## Al6Si5 [R-3c, no. 167], (0001) in-plane biaxial strain of -2.4%
hybrid DFT (HSE06) results
theoretical direct gap Eg,dir: 1.270 eV
strain energy: 12.17 meV atom⁻¹
average in-plane normal stress (+ tensile, − compressive): -4.334 GPa

## LiCa4Ga3N6 [Im-3m, no. 229]
DFT-PBEsol results
directionally averaged hole effective mass (harmonic mean): 0.731 mₑ
Voigt–Reuss–Hill shear modulus: 34.84 GPa
E_VRH: 89.33 GPa
elastic stiffness c11: 127.6 GPa
elastic stiffness c12: 38.69 GPa

## WRh2Al3 [P4/mmm, no. 123]
DFT-PBEsol results
compression modulus: 208 GPa

## HgAs2 [Pna2_1, no. 33]
DFT (r2SCAN) results
remark: doubtful
orientationally averaged electronic relative permittivity εr,∞: 14.96
n∞ (orientational average): 3.868

## BaAgGe3 [Fmm2, no. 42]
DFT (r2SCAN) results
remark: doubtful: the k-mesh, or the interpolation on it, may be too coarse
a-axis length: 6.586 angstrom
b-axis length: 6.630 angstrom

## SrCu2In5 [C2/m]
DFT (r2SCAN) results
lowest zone-center optical phonon frequency (negative if imaginary): 40.08 1/cm

## ZnPb3O4 [Pmm2, no. 25]
DFT (r2SCAN) results
remark: doubtful
directionally averaged hole effective mass (harmonic mean): 1.433 mₑ

## LiRhGa2 [Fm-3m, no. 225]
DFT (r2SCAN) results
density ρ: 7.640 g/cm³
average distance from each atom to its closest neighbor: 2.601 angstrom
a-axis length: 6.007 angstrom
average of the 8 shortest interatomic distances from the Rh site: 2.601 angstrom
experimental value: a = 6.007 Å (filled CaF2 type)

## ScSb3SeTe5 [Pm]
rVV10 results
lowest zone-center optical phonon frequency (negative if imaginary): 41.03 1/cm

## Ge5SSeTe3 [Cm, no. 8], (001) in-plane biaxial strain of -1%
PET-OMAD-S (machine-learned potential) results
lowest zone-center optical phonon frequency (negative if imaginary): 44.32 1/cm

## ZrCuGe2 [P4/nmm]
BLYP results
density of states N(E) averaged over approximately EF ± 0.2 eV: 0.455 states/eV per atom

## In4GaAsSb4 [R3m, no. 160]
PET-OMat-S (machine-learned potential) results
formation energy: -0.12 eV/atom

## La2Y3LiS8 [P1, no. 1]
DFT-PBEsol results
directionally averaged hole effective mass (harmonic mean): 0.948 mₑ
Voigt–Reuss–Hill shear modulus: 39.34 GPa
E_VRH: 100.5 GPa
ω_max(Γ) of the simulation cell: 308.9 1/cm
Poisson's ratio (Voigt–Reuss–Hill average): 0.277
polycrystalline longitudinal elastic wave velocity vl: 5.261 km s⁻¹

## Mo4Si2CN [P-3m1, no. 164]
optB86b-vdW results
formation energy: -0.19 eV/atom

## Cd3MgS4 [Amm2, no. 38]
DFT (r2SCAN) results
density ρ: 4.118 g/cm³
average distance from each atom to its closest neighbor: 2.499 angstrom
a-axis length: 4.122 angstrom
b-axis length: 8.238 angstrom
unit-cell edge length c: 11.63 angstrom
average of the 4 shortest interatomic distances from the Mg site: 2.467 angstrom

## Na2AcYSe4 [P2/m, no. 10]
mTASK results
theoretical direct gap Eg,dir: 3.804 eV

## Sc2InAlN4 [R3m, no. 160]
GW (G0W0@r²SCAN) results
theoretical direct gap Eg,dir: 2.818 eV

## Sc2HfN [Immm, no. 71], (001) in-plane biaxial strain of +2.4%
DFT (r2SCAN) results
longest N–neighbour distance in the first coordination sphere: 2.257 angstrom
out-of-plane strain normal to (001): -1.322 %

## VPd2Au [P4/mmm], -0.75% uniaxial strain along [100]
SevenNet-0 (machine-learned potential) results
V/N: 15.4 Å^3/atom

## Hf2MnN [Cmcm, no. 63]
PET-OMat-S (machine-learned potential) results
Voigt–Reuss–Hill shear modulus: 64.22 GPa
E_VRH: 167.7 GPa
Poisson's ratio (Voigt–Reuss–Hill average): 0.306
polycrystalline longitudinal elastic wave velocity vl: 4.392 km s⁻¹
vt (polycrystal): 2.324 km s⁻¹
Debye temperature from elastic wave velocities: 314.5 K

## Ti3O [Cmmm, no. 65]
WC results
density of states N(E) averaged over approximately EF ± 0.2 eV: 0.524 states/eV per atom
average Fermi velocity: 3.098 10⁵ m/s

## Ba2AlBiO6 [Fm-3m, no. 225]
hybrid DFT (HSE06) results
theoretical direct gap Eg,dir: 1.194 eV

## scheelite-type BaMoO4 [I41/a]
DFT-PBEsol results
theoretical Eg: 4.02 eV
experimental value: optical gap 4.3 eV (scheelite, powder, solid-state synthesis at 900 C, crystallite size 154 nm, UV-Vis absorption)

## Y2HfGa5 [I4mm, no. 107]
LDA (VWN) results
density of states N(E) averaged over approximately EF ± 0.2 eV: 0.492 states/eV per atom